Computed values

SnFe3Ti2 (space group P-3m1, No. 164), spin polarization neglected
functional: DFT-r2SCAN
volume: 13.2 Å³/atom

Sr(OH)2·H2O (space group Pmc2_1, No. 26)
functional: DFT-r2SCAN
formation energy: -1.64 eV/atom
observed: formation enthalpy = -302.3 kcal/mol for Sr(OH)2(H2O) (298 K)

CuGa3P2S2 (space group P-4m2)
functional: DFT-HSE06
theoretical band gap: 1.92 eV

Bi5Ca2Sb (space group P4/mmm, No. 123)
functional: DFT-r2SCAN
formation energy: -0.39 eV/atom